DFT results

- In-Ga-O in the amorphous phase (In:Ga at. ratio 1:2), O atom (bonded to 2 In and 1 Ga; 2.39 Å from the defect) at interstitial H (charge -1; as H on metal; nearest metals Ga at 1.5 Å, Ga at 1.9 Å, Ga at 2.8 Å, In at 3.0 Å and Ga at 3.1 Å): LAK on r2SCAN geometries (remark: such values missed their lab check; a learned potential made the glass; usually not the lowest form at this charge) ¹⁷O QCC (C_Q) 5.01 MHz
- reaction Ru(CH2CHCHCH2)(PhEt)* → Ru(PhEt)* + CH2CHCHCH2* on Ru(0001) precovered with 1.3 PhEt per nm², 1.59 nm² cell, PhEt: ethylbenzene: r2SCAN+rVV10//rev-vdW-DF2 (remark: the same calculation in rev-vdW-DF2 missed its lab check on clean surfaces' barriers; an adsorbate's ring lies on the surface, and has nearly left its metal; the barrier may be far too high, as the path may not begin at the reactant's lowest pose; DFT didn't follow the whole path) activation energy from the adsorbed reactant 0.49 eV
- interstitial oxygen near the SiO₂/Si(110) heterointerface, 4.8 Å into the amorphous SiO2 from interface 1, bonded to 2 Si at charge 0, bonded to 2 Si at charge -2: HISS (remark: one site in one model; one charge is only metastable; the defect moves or rebonds away from this site; not converged with the cell's size; its depth differs with its charge; the same calculation in HSE06 missed its lab check) ε(-1/-2) − E_VBM, Si -0.52 eV
- Re (P63/mmc), Cr migration by the vacancy mechanism, on Re's site, paired with a vacancy of Re: RPBE on r2SCAN geometries (remark: the same calculation in r2SCAN missed its lab check on differences between solutes) diffusion activation energy at the equilibrium vacancy concentration 4.44 eV, activation energy of diffusion at a fixed vacancy concentration 1.31 eV
- H-adsorbed rutile SnO₂(110), 9.3 H nm⁻², from the bare surface, removal of one surface atom as H2O(g), 1.29 nm² cell: r2SCAN+rVV10 (remark: not checked against measurements; a rebuilt layer, which a real surface needn't reach; an upper bound; sensitive to the slab's thickness) removal energy at the easiest site found, with any ligands taken from the surface 0.74 eV
- the reaction SiH2C(CH3)(NCH3)2* → SiHC(CH3)(NCH3)2* + H* on Ni/Si-terminated NiSi(010) (axes b < a < c): harmonic transition-state theory on RPBE//rev-vdW-DF2 decadic logarithm of the forward rate coefficient in s⁻¹ at 200 °C 9.1, decadic logarithm of the forward rate coefficient in s⁻¹ at 300 °C 9.9, decadic logarithm of the forward rate coefficient in s⁻¹ at 400 °C 10.5, log10 of the reverse reaction rate per site in s⁻¹ at unit coverages and 300 °C 8.2
- an N dangling bond (backed by three Ga) near the interface of HfO2 on GaN(0001), 1.2 Å into the GaN from interface 2, the N face, (000-1), of GaN against HfO2, total charge 0, reaction: N• + H2 → N-H + H: r2SCAN + harmonic transition-state theory (remark: one path at one site in one model; the released atom ends up bonded, not free; the products have a lower arrangement; only H's modes are counted; no tunnelling; not checked against measurements) kr,H/kr,D at 125 °C 10.0, kr,H/kr,D at 400 °C 3.7
- alpha-As₂Se₃, Rh_As, on the 4e site with 3 Se neighbours at a mean 2.42 Å: r2SCAN+rVV10 shortest Rh–Se bond length, q = +1 2.34 Å, displacement of Rh from the lattice site in charge state +1 0.44 Å, shortest Rh–Se bond length, q = 0 2.39 Å, displacement of Rh from the lattice site in charge state 0 0.49 Å, shortest Rh–Se bond length, q = -1 2.47 Å, displacement of Rh from the lattice site in charge state -1 0.52 Å
- the aqueous cleavage of the Si-N bond of Si(OH)3-N(CH3)SiH3 (a cluster model of SiCN) by F⁻, 3 further explicit waters, etchant at 1 mol/L, associative path: ωB97M-V/C-PCM//B3LYP-D4 (remark: this method missed its lab check; ωB97M-V's Si-N barriers are far below those from measured etch rates) Gibbs free energy of activation ΔG‡ at 25 °C for the greatest climb from the reactants or any previously reached minimum 56.6 kJ/mol, per-bond log10 TST rate (rate in s⁻¹) for 1 M etchant at T = 25 °C 2.9
- gas-phase dissociative electron attachment e⁻ + Hf(NMe2)3(O2CH) → Hf(NMe2)2(O2CH)⁻ + NMe2: B2GP-PLYP-D3(BJ)//ωB97X-D3(BJ) (remark: not checked against measurements) thermochemical threshold at 0 K 3.87 eV
- Ga-Zn-O in the amorphous phase (Ga:Zn at. ratio 1:1), O atom (of those within 4 Å) whose 1s level changes most at an O vacancy (charge 0): r2SCAN with half a core hole (remark: such values missed their lab check; a learned potential made the glass; some sites include a lasting rearrangement of the glass) O K-edge XAS onset energy averaged over 32 sites (at a cross section of 0.25 Mb, broadened by 1 eV, aligned to the experimental ZnO peak) 532.16 eV, minimum O K-edge absorption onset over 32 sites (cross-section threshold 0.25 Mb, 1 eV broadening, calibrated to the measured ZnO peak) 531.06 eV, highest O K-edge XAS onset energy among 32 sites (at a cross section of 0.25 Mb, broadened by 1 eV, aligned to the experimental ZnO peak) 532.85 eV, O K-edge NEXAFS onset scatter (1σ, N = 32 sites) 0.43 eV, O K-edge absorption onset averaged over the 10 sites bonded to 2 Ga and 1 Zn (0.25 Mb threshold, 1 eV broadening, calibrated to the measured ZnO peak) 532.20 eV, O K-edge absorption onset averaged over the 6 sites bonded to 2 Ga and 2 Zn (0.25 Mb threshold, 1 eV broadening, calibrated to the measured ZnO peak) 532.41 eV
- initially bare Au(111), after adsorbing 4.6 Cl per nm², removal of one surface atom as AuCl(g), 0.87 nm² cell: rev-vdW-DF2//r2SCAN+rVV10 (remark: not checked against measurements; an upper bound) removal energy at the easiest site found, with any ligands taken from the surface 3.06 eV
- amorphous In-Ga-Zn oxide (In:Ga:Zn = 5:1:3), O atom (bonded to 2 In and 1 Zn; 2.89 Å from the defect) at an O vacancy with one H 2.5 Å away (charge -1; as H on metal; the missing O was bonded to 3 In and 1 Zn; the metals nearest to the vacant site are In at 1.6 Å, In at 1.8 Å, Zn at 2.7 Å, In at 2.7 Å and In at 3.3 Å): LAK on r2SCAN geometries (remark: such values missed their lab check; a learned potential made the glass; metals trap two of the electrons, and in HSE06 such forms are almost never as stable as charge +1) ¹⁷O QCC (C_Q) 4.80 MHz
- amorphous In-Ga-Zn oxide (In:Ga:Zn = 2:1:2), Zn atom (bonded to 5 O; 3.84 Å from the defect) at an O vacancy holding one H (charge +1; as H on metal; the missing O was bonded to 1 In, 1 Ga and 1 Zn; nearest metals Ga at 1.9 Å, Zn at 2.2 Å, Zn at 2.7 Å, In at 3.0 Å and Ga at 3.7 Å): r2SCAN meta-GGA (remark: not checked against measurements; a learned potential made the glass; without the cell's charged background, about 0.2 eV higher per unit of positive charge; with the core hole its sign may differ) initial-state Zn 1s core-level shift (CLS) from the mean Zn binding energy in the defect-free film -0.09 eV, ΔEB(Zn 1s, initial state) with respect to the same site in the defect-free cell 0.04 eV
- reaction Ni(tmeda)(CH3)Cl* + H* → Ni(tmeda)Cl* + CH4* on Al-terminated Ni2Al3(10-11), tmeda: tetramethylethylenediamine: harmonic transition-state theory on rev-vdW-DF2 (remark: this method missed its lab check on barriers; the barrier may be far too high, as the path may not begin at the reactant's lowest pose; only an estimate, as no saddle converged; further bonds break past the saddle) log10 of the reverse reaction rate per site in s⁻¹ at unit coverages and 300 °C -13.8
- product complex of the gas-phase protolysis Rh(cod)Cp + HBr → Rh(cod)Br + CpH, singlet; cod: 1,5-cyclooctadiene: ωB97X-D3(BJ) length of the Rh–C bond that is cleaved in the reaction 2.15 Å, Mayer bond order of the reaction's scissile Rh–C bond 2.38, length of the H–Br bond that is cleaved in the reaction 2.61 Å, Mayer bond order of the reaction's scissile H–Br bond 0.00, separation of the rhodium and bromine atoms between which the reaction forms a bond 2.58 Å, Rh–Br Mayer BO (bond made in the reaction) 0.76
- HfSiO₄ (I4₁/amd, no. 141), Ti_Hf, net spin 0 μB at charge 0 and 1 μB at charge -1: DD-r2SCAN (remark: such values missed their lab check) emission FWHM at 0 K for electron capture in charge state 0 0.60 eV, emission linewidth at 0 K for hole capture by the -1 charge state 0.58 eV
- bare θ-TaN(0001), Ta termination, ordered monolayer of the thiol C10H5F17S (R-SH → RS* + ½ H2, R = 1H,1H,2H,2H-perfluorodecyl), 3.84 molecules per nm², 2 per cell: rev-vdW-DF2 (remark: this kind of calculation missed its lab check; such changes were mostly too negative) Φ_coated − Φ_uncoated -0.18 eV
- Ga-Zn-O in the amorphous phase (Ga:Zn at. ratio 1:5), O atom (bonded to 4 Zn; 2.78 Å from the defect) at an O vacancy holding one H (charge -1; as H on metal; the missing O was bonded to 1 Ga and 3 Zn; nearest metals Ga at 1.6 Å, Zn at 1.7 Å, Zn at 2.1 Å, Zn at 2.2 Å and Zn at 3.0 Å): HSE06 on r2SCAN geometries (remark: such values missed their lab check; a learned potential made the glass; it may ionize in a larger cell; metals trap two of the electrons, and in HSE06 such forms are almost never as stable as charge +1) ¹⁷O QCC (C_Q) -1.86 MHz
- aqueous Si(OSiH₃)₃-OSiH₃ + H₂PO₄⁻ reaction (Si–O cleavage, SiO₂ cluster model), 3 further explicit waters, etchant at 1 mol/L, associative path: ωB97M-V/SMD//B3LYP-D4 (remark: this method missed its lab check) electronic energy change on forming the reactant complex from the isolated reactants -38.9 kJ/mol, electronic energy ΔE of the first TS (formation of the silicon-oxygen bond) with the isolated reactants as zero -26.5 kJ/mol, electronic energy of the adduct intermediate relative to the separated reactants -47.0 kJ/mol, relative electronic energy of transition state 2 (Si-O scission and H transfer, separated reactants as zero) -12.5 kJ/mol, electronic energy ΔE of the product complex referenced to the free reactants -48.8 kJ/mol
- In-Ga-O in the amorphous phase (In:Ga at. ratio 2:1), O atom (bonded to 3 In and 1 Ga; 2.94 Å from the defect) at an O vacancy with one H 2.6 Å away (charge -1; as H on metal; the missing O was bonded to 3 In and 1 Ga; the metals nearest to the vacant site are In at 1.7 Å, Ga at 2.2 Å, In at 2.2 Å, Ga at 2.5 Å and Ga at 3.5 Å): r2SCAN meta-GGA (remark: not checked against measurements; a learned potential made the glass; metals trap two of the electrons, and in HSE06 such forms are almost never as stable as charge +1; without the cell's charged background, about 0.2 eV higher per unit of positive charge; with the core hole its sign may differ) initial-state O 1s core-level shift (CLS) from the mean O binding energy in the defect-free film 0.15 eV, ΔEB(O 1s, initial state) with respect to the same site in the defect-free cell -0.18 eV
- Ge vacancy near the interface in a HfO₂/SiO₂/Si₀.₇₅Ge₀.₂₅(001) stack, Si₀.₇₅Ge₀.₂₅ strained to Si, 7.3 Å into the Si0.75Ge0.25 from interface 4, the lower (001) face of Si0.75Ge0.25 against SiO2, at a site bonded to 1 Ge + 3 Si: HSE06 hybrid DFT (remark: one site in one model; the defect moves or rebonds away from this site; not converged with the cell's size; this method missed its lab check) Et − Ev (-1/-2), Si₀.₇₅Ge₀.₂₅ 0.59 eV, E_CBM(Si₀.₇₅Ge₀.₂₅) − ε(-1/-2) 0.32 eV, (-1/-2) charge transition level above the a-HfO₂ VBM 4.06 eV, (-1/-2) charge transition level below the CBM of amorphous HfO₂ 1.49 eV, (-1/-2) charge transition level above the a-SiO₂ VBM 4.63 eV, (-1/-2) charge transition level below the CBM of amorphous SiO₂ 2.84 eV
- N₂H₄ adsorbed on the clean In₀.₅Ga₀.₅As(110) surface, coverage 0.69 per nm², intact: HSE06-D3//r2SCAN+rVV10 (remark: the same calculation in r2SCAN+rVV10 missed its lab check; the alloy is an ordered stand-in) Ead (negative values indicate attraction to the surface) -1.42 eV
- atomic O adsorbed on Mo(110) precovered with 2.3 (EtCp) per nm², 1.75 nm² cell: RPBE//rev-vdW-DF2 (remark: the same calculation in rev-vdW-DF2 missed its lab check on clean surfaces; the clean surface's cell may differ in width) adsorption energy difference from the bare surface (positive if weaker) 0.26 eV